Calculated properties

* Ti4Pb2CaSrO12 (space group I4/mmm): r2SCAN meta-GGA V/N 11.9 Å3/atom